DFT results

LaYCu₃ in Cmcm by r2SCAN => elongation of the equilibrium shape 1.15, flatness of the equilibrium shape 1.02, share of the equilibrium shape on its main form of face 44 %, mean surface energy of the equilibrium shape 1.04 J/m², formation energy of a 5 nm particle -0.023 eV per atom, sphericity of the equilibrium shape 0.93
YMoO₃ in Pnma by r2SCAN+U => elongation of the equilibrium shape 1.01, flatness of the equilibrium shape 1.04, share of the equilibrium shape on its main form of face 53 %, mean surface energy of the equilibrium shape 1.66 J/m², formation energy of a 5 nm particle -2.802 eV per atom, sphericity of the equilibrium shape 0.94
BiRuO₄ in P2₁/c by r2SCAN => elongation of the equilibrium shape 1.16, flatness of the equilibrium shape 1.21, share of the equilibrium shape on its main form of face 33 %, mean surface energy of the equilibrium shape 0.69 J/m², formation energy of a 5 nm particle -1.118 eV per atom, sphericity of the equilibrium shape 0.879
Bi12GeO20 in I23 by r2SCAN+rVV10 => elongation of the equilibrium shape 1, flatness of the equilibrium shape 1, share of the equilibrium shape on its main form of face 36 %, mean surface energy of the equilibrium shape 0.77 J/m², formation energy of a 5 nm particle -1.335 eV per atom, sphericity of the equilibrium shape 0.98